Ir in Fm-3m, solute Mn on the (111) surface, unreconstructed, with the B step (close-packed, with a triangular microfacet), on the vicinal (332) surface with terraces 12.5 Å wide, one Mn per 8.1 Å of step, relative to Mn in place of a top-layer Ir atom in the terrace's middle / GGA-PBEsol (remark: not checked against measurements) / site energy of the solute embedded in the step edge in place of one iridium atom: -0.40 eV / site energy of the solute embedded in the lower terrace in place of a top-layer iridium atom at the step foot: 0.13 eV / relative energy of the step-bound adatom configuration (additional Ir atom taken at the bulk energy per atom): -0.06 eV / relative energy of the adatom-on-terrace configuration (additional Ir atom taken at the bulk energy per atom): 0.69 eV
Cu in Fm-3m, No. 225, Pd solute atom at the (111) surface, unreconstructed, with the A step (close-packed, with a square microfacet), on the vicinal (557) surface with terraces 12.4 Å wide, one Pd per 7.6 Å of step, relative to Pd in place of a top-layer Cu atom in the terrace's middle / RPBE on rescaled PBEsol geometries (remark: not checked against measurements) / site energy of the solute embedded in the step edge in place of one copper atom: 0.04 eV / site energy of the solute embedded in the lower terrace in place of a top-layer copper atom at the step foot: -0.03 eV / relative energy of the step-bound adatom configuration (additional Cu atom taken at the bulk energy per atom): 0.35 eV / relative energy of the adatom-on-terrace configuration (additional Cu atom taken at the bulk energy per atom): 1.03 eV